{"formula": "OsSeTe", "sg": "No. 31", "xc": "GGA-PBE", "calculated min. direct gap [eV]": 0.899}
{"formula": "Co4HfZrSi4", "sg": "Cmmm", "xc": "PET-OMat-S (machine-learned potential)", "volume [Å³/atom]": 13.5}